{"formula": "amorphous InGaZnO4 generated with a cooling rate of 3 K/ps", "case": "O atom (bonded to 1 In and 3 Ga; 3.68 Å from the defect) at an O vacancy holding two H (charge +2; as one H on metal and a hydroxyl; the missing O was bonded to 3 In and 1 Zn; nearest metals In at 2.1 Å, In at 2.1 Å, In at 2.6 Å, Zn at 2.7 Å and Ga at 3.2 Å)", "xc": "r²SCAN", "remark": "not checked against measurements; a learned potential made the glass; without the cell's charged background, about 0.2 eV higher per unit of positive charge; with the core hole its sign may differ", "initial-state O 1s core-level shift (CLS) from the mean O binding energy in the defect-free film [eV]": -0.13, "O 1s binding energy shift without final-state effects, relative to the same atom in the absence of the defect [eV]": 0.11}
{"formula": "amorphous 1:3:2 indium-gallium-zinc oxide", "case": "O atom (bonded to 1 In and 2 Ga; 3.96 Å from the defect) at an O vacancy holding one H (charge +1; as H on metal; the missing O was bonded to 3 Ga; nearest metals Ga at 1.7 Å, Ga at 1.9 Å, Ga at 2.0 Å, Zn at 3.5 Å and Zn at 3.5 Å)", "xc": "r²SCAN", "remark": "not checked against measurements; a learned potential made the glass; without the cell's charged background, about 0.2 eV higher per unit of positive charge; with the core hole its sign may differ", "initial-state O 1s core-level shift (CLS) from the mean O binding energy in the defect-free film [eV]": 0.34, "O 1s binding energy shift without final-state effects, relative to the same atom in the absence of the defect [eV]": 0.06}
{"formula": "amorphous 1:1:4 indium-gallium-zinc oxide", "case": "O atom (bonded to 1 In, 1 Ga and 2 Zn; 2.83 Å from the defect) at interstitial H (charge +1; as a hydroxyl; nearest metals Zn at 2.5 Å, Zn at 2.5 Å, In at 2.6 Å, Zn at 2.7 Å and In at 2.7 Å)", "xc": "r²SCAN", "remark": "not checked against measurements; a learned potential made the glass; includes a lasting rearrangement of the glass; without the cell's charged background, about 0.2 eV higher per unit of positive charge; with the core hole its sign may differ", "initial-state O 1s core-level shift (CLS) from the mean O binding energy in the defect-free film [eV]": 0.15, "O 1s binding energy shift without final-state effects, relative to the same atom in the absence of the defect [eV]": 0.22}
{"formula": "amorphous 3:1:2 indium-gallium-zinc oxide", "case": "O atom (bonded to 1 In, 1 Ga and 1 Zn; 2.02 Å from the defect) at an O vacancy (charge +2; the missing O was bonded to 1 In, 1 Ga and 2 Zn; nearest metals Zn at 2.0 Å, Zn at 2.3 Å, In at 2.6 Å, Ga at 2.6 Å and In at 3.3 Å)", "xc": "r²SCAN", "remark": "not checked against measurements; a learned potential made the glass; without the cell's charged background, about 0.2 eV higher per unit of positive charge; with the core hole its sign may differ", "initial-state O 1s core-level shift (CLS) from the mean O binding energy in the defect-free film [eV]": 0.29, "O 1s binding energy shift without final-state effects, relative to the same atom in the absence of the defect [eV]": 0.42}
{"formula": "a-InZnO (In:Zn = 1:1)", "case": "O atom (bonded to 3 In and 1 Zn; 2.66 Å from the defect) at interstitial H (charge -1; as H on metal; nearest metals In at 2.0 Å, In at 2.0 Å, Zn at 2.8 Å, In at 2.9 Å and In at 3.8 Å)", "xc": "r²SCAN", "remark": "not checked against measurements; a learned potential made the glass; usually not the lowest form at this charge; without the cell's charged background, about 0.2 eV higher per unit of positive charge; with the core hole its sign may differ", "initial-state O 1s core-level shift (CLS) from the mean O binding energy in the defect-free film [eV]": 0.12, "O 1s binding energy shift without final-state effects, relative to the same atom in the absence of the defect [eV]": -0.29}
{"formula": "amorphous 1:1:2 indium-gallium-zinc oxide", "case": "O atom (bonded to 2 In and 1 Zn; 3.69 Å from the defect) at an O vacancy holding one H (charge -1; as H on metal; the missing O was bonded to 1 Ga and 2 Zn; nearest metals Zn at 1.6 Å, Zn at 1.9 Å, Ga at 2.0 Å, Zn at 2.9 Å and Ga at 3.3 Å)", "xc": "r²SCAN", "remark": "not checked against measurements; a learned potential made the glass; it may ionize in a larger cell; metals trap two of the electrons, and in HSE06 such forms are almost never as stable as charge +1; without the cell's charged background, about 0.2 eV higher per unit of positive charge; with the core hole its sign may differ", "initial-state O 1s core-level shift (CLS) from the mean O binding energy in the defect-free film [eV]": -0.74, "O 1s binding energy shift without final-state effects, relative to the same atom in the absence of the defect [eV]": -0.27}
{"formula": "amorphous-phase Ga2O3", "case": "O atom (bonded to 3 Ga; 3.34 Å from the defect) at interstitial H (charge +1; as a hydroxyl; nearest metals Ga at 2.4 Å, Ga at 2.4 Å, Ga at 2.7 Å, Ga at 2.7 Å and Ga at 2.7 Å)", "xc": "r²SCAN", "remark": "not checked against measurements; a learned potential made the glass; without the cell's charged background, about 0.2 eV higher per unit of positive charge; with the core hole its sign may differ", "initial-state O 1s core-level shift (CLS) from the mean O binding energy in the defect-free film [eV]": 0.38, "O 1s binding energy shift without final-state effects, relative to the same atom in the absence of the defect [eV]": 0.40}
{"formula": "amorphous 1:3:6 indium-gallium-zinc oxide", "case": "O atom (bonded to 2 In, 1 Ga and 1 Zn; 3.34 Å from the defect) at an O vacancy (charge +2; the missing O was bonded to 1 In, 1 Ga and 1 Zn; nearest metals Ga at 2.3 Å, Zn at 2.4 Å, In at 2.5 Å, Ga at 2.7 Å and Zn at 3.2 Å)", "xc": "r²SCAN", "remark": "not checked against measurements; a learned potential made the glass; without the cell's charged background, about 0.2 eV higher per unit of positive charge; with the core hole its sign may differ", "initial-state O 1s core-level shift (CLS) from the mean O binding energy in the defect-free film [eV]": 0.02, "O 1s binding energy shift without final-state effects, relative to the same atom in the absence of the defect [eV]": -0.03}
{"formula": "amorphous 1:2:1 indium-gallium-zinc oxide", "case": "O atom (bonded to 2 Ga and 2 Zn; 3.65 Å from the defect) at an O vacancy holding one H (charge -1; as H on metal; the missing O was bonded to 1 In, 2 Ga and 1 Zn; nearest metals Ga at 1.8 Å, In at 2.0 Å, In at 2.2 Å, Zn at 2.5 Å and In at 3.2 Å)", "xc": "r²SCAN", "remark": "not checked against measurements; a learned potential made the glass; the structure isn't a minimum in HSE06; metals trap two of the electrons, and in HSE06 such forms are almost never as stable as charge +1; without the cell's charged background, about 0.2 eV higher per unit of positive charge; with the core hole its sign may differ", "initial-state O 1s core-level shift (CLS) from the mean O binding energy in the defect-free film [eV]": 0.19, "O 1s binding energy shift without final-state effects, relative to the same atom in the absence of the defect [eV]": -0.32}
{"formula": "a-GaZnO (Ga:Zn = 5:1)", "case": "O atom (bonded to 3 Ga; 2.83 Å from the defect) at an O vacancy holding one H (charge +1; as H on metal; the missing O was bonded to 3 Ga; nearest metals Ga at 1.7 Å, Ga at 1.8 Å, Ga at 2.2 Å, Ga at 3.5 Å and Ga at 3.5 Å)", "xc": "r²SCAN", "remark": "not checked against measurements; a learned potential made the glass; without the cell's charged background, about 0.2 eV higher per unit of positive charge; with the core hole its sign may differ", "initial-state O 1s core-level shift (CLS) from the mean O binding energy in the defect-free film [eV]": 0.87, "O 1s binding energy shift without final-state effects, relative to the same atom in the absence of the defect [eV]": 0.45}
{"formula": "amorphous 2:1:1 indium-gallium-zinc oxide", "case": "O atom (bonded to 2 In and 1 Ga; 2.81 Å from the defect) at interstitial H (charge +1; as a hydroxyl; nearest metals Zn at 2.5 Å, In at 2.5 Å, In at 2.6 Å, Ga at 2.7 Å and In at 3.1 Å)", "xc": "r²SCAN", "remark": "not checked against measurements; a learned potential made the glass; without the cell's charged background, about 0.2 eV higher per unit of positive charge; with the core hole its sign may differ", "initial-state O 1s core-level shift (CLS) from the mean O binding energy in the defect-free film [eV]": 0.22, "O 1s binding energy shift without final-state effects, relative to the same atom in the absence of the defect [eV]": -0.08}
{"formula": "amorphous 4:1:1 indium-gallium-zinc oxide", "case": "O atom (of a hydroxyl; neighbours In at 2.18 Å (which has 6 O), In at 2.18 Å (6 O), In at 2.27 Å (6 O); H at 0.980 Å; 0.98 Å from the defect) at interstitial H (charge -1; as a hydroxyl; nearest metals Zn at 2.3 Å, In at 2.5 Å, In at 2.6 Å, In at 2.6 Å and In at 2.8 Å)", "xc": "r²SCAN", "remark": "not checked against measurements; a learned potential made the glass; it may ionize in a larger cell; metals trap two of the electrons, and in HSE06 such forms are almost never as stable as charge +1; without the cell's charged background, about 0.2 eV higher per unit of positive charge; with the core hole its sign may differ", "initial-state O 1s core-level shift (CLS) from the mean O binding energy in the defect-free film [eV]": 1.02, "O 1s binding energy shift without final-state effects, relative to the same atom in the absence of the defect [eV]": 1.81}
{"formula": "amorphous In-Ga oxide (In:Ga = 1:1)", "case": "O atom (of a hydroxyl; neighbours Ga at 1.94 Å (which has 5 O), In at 2.18 Å (6 O), In at 2.54 Å (6 O); H at 1.022 Å; 1.02 Å from the defect) at interstitial H (charge +1; as a hydroxyl; nearest metals Ga at 2.4 Å, Ga at 2.5 Å, In at 2.5 Å, In at 2.6 Å and Ga at 3.1 Å)", "xc": "r²SCAN", "remark": "not checked against measurements; a learned potential made the glass; without the cell's charged background, about 0.2 eV higher per unit of positive charge; with the core hole its sign may differ", "initial-state O 1s core-level shift (CLS) from the mean O binding energy in the defect-free film [eV]": 0.71, "O 1s binding energy shift without final-state effects, relative to the same atom in the absence of the defect [eV]": 1.15}
{"formula": "a-InGaO (In:Ga = 1:5)", "case": "O atom (bonded to 1 In and 2 Ga; 2.79 Å from the defect) at interstitial H (charge -1; as H on metal; nearest metals Ga at 1.6 Å, Ga at 2.0 Å, Ga at 2.4 Å, In at 3.1 Å and Ga at 3.2 Å)", "xc": "r²SCAN", "remark": "not checked against measurements; a learned potential made the glass; usually not the lowest form at this charge; without the cell's charged background, about 0.2 eV higher per unit of positive charge; with the core hole its sign may differ", "initial-state O 1s core-level shift (CLS) from the mean O binding energy in the defect-free film [eV]": -0.93, "O 1s binding energy shift without final-state effects, relative to the same atom in the absence of the defect [eV]": -0.08}
{"formula": "amorphous 5:1:6 indium-gallium-zinc oxide", "case": "O atom (bonded to 2 In and 2 Zn; 3.93 Å from the defect) at an O vacancy holding one H (charge +1; as H on metal; the missing O was bonded to 1 In and 3 Zn; nearest metals Zn at 1.8 Å, In at 2.1 Å, Zn at 2.4 Å, Zn at 2.4 Å and In at 3.6 Å)", "xc": "r²SCAN", "remark": "not checked against measurements; a learned potential made the glass; without the cell's charged background, about 0.2 eV higher per unit of positive charge; with the core hole its sign may differ", "initial-state O 1s core-level shift (CLS) from the mean O binding energy in the defect-free film [eV]": -0.15, "O 1s binding energy shift without final-state effects, relative to the same atom in the absence of the defect [eV]": 0.12}
{"formula": "a-InZnO (In:Zn = 1:2)", "case": "O atom (bonded to 2 In and 2 Zn; 3.80 Å from the defect) at interstitial H (charge +1; as a hydroxyl; nearest metals Zn at 2.4 Å, Zn at 2.6 Å, Zn at 2.6 Å, In at 2.7 Å and In at 2.8 Å)", "xc": "r²SCAN", "remark": "not checked against measurements; a learned potential made the glass; without the cell's charged background, about 0.2 eV higher per unit of positive charge; with the core hole its sign may differ", "initial-state O 1s core-level shift (CLS) from the mean O binding energy in the defect-free film [eV]": 0.41, "O 1s binding energy shift without final-state effects, relative to the same atom in the absence of the defect [eV]": 0.16}
{"formula": "amorphous In-Ga-Zn oxide (In:Ga:Zn = 10:1:1)", "case": "O atom (neighbours Zn at 1.94 Å (which has 4 O), In at 2.05 Å (5 O), In at 2.12 Å (6 O); 3.88 Å from the defect) at an O vacancy holding one H (charge -1; as H on metal; the missing O was bonded to 4 In; nearest metals In at 2.2 Å, In at 2.2 Å, In at 2.2 Å, In at 2.3 Å and In at 3.6 Å)", "xc": "r²SCAN", "remark": "not checked against measurements; a learned potential made the glass; it may ionize in a larger cell; metals trap two of the electrons, and in HSE06 such forms are almost never as stable as charge +1; without the cell's charged background, about 0.2 eV higher per unit of positive charge; with the core hole its sign may differ", "initial-state O 1s core-level shift (CLS) from the mean O binding energy in the defect-free film [eV]": -0.74, "O 1s binding energy shift without final-state effects, relative to the same atom in the absence of the defect [eV]": -0.84}
{"formula": "a-InZnO (In:Zn = 1:3)", "case": "O atom (bonded to 1 In and 2 Zn; 3.26 Å from the defect) at an O vacancy (charge 0; the missing O was bonded to 1 In and 3 Zn; nearest metals Zn at 1.7 Å, Zn at 1.9 Å, In at 2.2 Å, Zn at 2.4 Å and Zn at 3.1 Å)", "xc": "r²SCAN", "remark": "not checked against measurements; a learned potential made the glass; it may ionize in a larger cell; with the core hole its sign may differ", "initial-state O 1s core-level shift (CLS) from the mean O binding energy in the defect-free film [eV]": -0.50, "O 1s binding energy shift without final-state effects, relative to the same atom in the absence of the defect [eV]": 0.00}
{"formula": "amorphous 4:2:3 indium-gallium-zinc oxide", "case": "O atom (bonded to 2 In and 2 Zn; 3.50 Å from the defect) at interstitial H (charge +1; as a hydroxyl; nearest metals Zn at 2.2 Å, Zn at 2.6 Å, In at 2.6 Å, In at 2.7 Å and In at 2.8 Å)", "xc": "r²SCAN", "remark": "not checked against measurements; a learned potential made the glass; without the cell's charged background, about 0.2 eV higher per unit of positive charge; with the core hole its sign may differ", "initial-state O 1s core-level shift (CLS) from the mean O binding energy in the defect-free film [eV]": 0.23, "O 1s binding energy shift without final-state effects, relative to the same atom in the absence of the defect [eV]": 0.07}
{"formula": "amorphous 2:2:1 indium-gallium-zinc oxide", "case": "O atom (bonded to 2 Ga and 2 Zn; 2.46 Å from the defect) at interstitial H (charge +1; as a hydroxyl; nearest metals Ga at 2.2 Å, Ga at 2.5 Å, Ga at 2.7 Å, In at 2.8 Å and Ga at 3.3 Å)", "xc": "r²SCAN", "remark": "not checked against measurements; a learned potential made the glass; without the cell's charged background, about 0.2 eV higher per unit of positive charge; with the core hole its sign may differ", "initial-state O 1s core-level shift (CLS) from the mean O binding energy in the defect-free film [eV]": 0.20, "O 1s binding energy shift without final-state effects, relative to the same atom in the absence of the defect [eV]": 0.05}
{"formula": "amorphous In-Ga-Zn oxide (In:Ga:Zn = 2:1:3)", "case": "O atom (bonded to 1 In, 1 Ga and 2 Zn; 3.34 Å from the defect) at an O vacancy holding two H (charge +2; as one H on metal and a hydroxyl; the missing O was bonded to 1 In and 3 Zn; nearest metals Zn at 1.7 Å, Zn at 2.2 Å, Zn at 2.2 Å, In at 2.5 Å and Zn at 3.0 Å)", "xc": "r²SCAN", "remark": "not checked against measurements; a learned potential made the glass; without the cell's charged background, about 0.2 eV higher per unit of positive charge; with the core hole its sign may differ", "initial-state O 1s core-level shift (CLS) from the mean O binding energy in the defect-free film [eV]": 0.25, "O 1s binding energy shift without final-state effects, relative to the same atom in the absence of the defect [eV]": 0.04}
{"formula": "amorphous 3:2:1 indium-gallium-zinc oxide", "case": "O atom (bonded to 2 In and 1 Zn; 3.55 Å from the defect) at interstitial H (charge -1; as a hydroxyl; nearest metals Ga at 2.4 Å, Zn at 2.6 Å, In at 2.7 Å, Ga at 2.8 Å and In at 2.9 Å)", "xc": "r²SCAN", "remark": "not checked against measurements; a learned potential made the glass; it may ionize in a larger cell; metals trap two of the electrons, and in HSE06 such forms are almost never as stable as charge +1; without the cell's charged background, about 0.2 eV higher per unit of positive charge; with the core hole its sign may differ", "initial-state O 1s core-level shift (CLS) from the mean O binding energy in the defect-free film [eV]": 0.14, "O 1s binding energy shift without final-state effects, relative to the same atom in the absence of the defect [eV]": 0.11}
{"formula": "a-InGaO (In:Ga = 1:2)", "case": "O atom (bonded to 2 In and 2 Ga; 3.70 Å from the defect) at an O vacancy (charge +2; the missing O was bonded to 1 In and 2 Ga; nearest metals Ga at 2.1 Å, In at 2.1 Å, Ga at 2.2 Å, Ga at 2.6 Å and Ga at 3.4 Å)", "xc": "r²SCAN", "remark": "not checked against measurements; a learned potential made the glass; includes a lasting rearrangement of the glass; without the cell's charged background, about 0.2 eV higher per unit of positive charge; with the core hole its sign may differ", "initial-state O 1s core-level shift (CLS) from the mean O binding energy in the defect-free film [eV]": 0.53, "O 1s binding energy shift without final-state effects, relative to the same atom in the absence of the defect [eV]": 0.27}
{"formula": "amorphous In2O3", "case": "O atom (bonded to 3 In; 2.69 Å from the defect) at interstitial H (charge -1; as a hydroxyl; nearest metals In at 2.7 Å, In at 2.9 Å, In at 2.9 Å, In at 3.0 Å and In at 3.2 Å)", "xc": "r²SCAN", "remark": "not checked against measurements; a learned potential made the glass; the structure isn't a minimum in HSE06; it may ionize in a larger cell; metals trap two of the electrons, and in HSE06 such forms are almost never as stable as charge +1; includes a lasting rearrangement of the glass; without the cell's charged background, about 0.2 eV higher per unit of positive charge; with the core hole its sign may differ", "initial-state O 1s core-level shift (CLS) from the mean O binding energy in the defect-free film [eV]": -0.21, "O 1s binding energy shift without final-state effects, relative to the same atom in the absence of the defect [eV]": -0.16}